Calculations on tetragonal BaTiO3 (P4mm) (plane: (0 0 1), along: 1 0 0) with r2SCAN yield a (001)[100] ideal shear strength of 10.0 GPa and a critical shear strain γc at peak stress of 15 %.